DFT results

| crystal | method | remark | site-exchange rate per path with a top-layer atom, 25 °C [s⁻¹] | site-exchange rate per path with a top-layer atom, 100 °C [s⁻¹] | site-exchange rate per path with a top-layer atom, 250 °C [s⁻¹] | site-exchange rate per path with a top-layer atom, 400 °C [s⁻¹] |
|---|---|---|---|---|---|---|
| single cobalt adatom on Cu(111) whose surface layer is a quarter Mo | transition-state theory on PBEsol | not checked against measurements; a lower route may have been missed; functionals disagree on its spin; the added element's arrangement is assumed; the prefactor is assumed, and may be tenfold off | 9.7 | 1900 | 800000 | 2.3e+07 |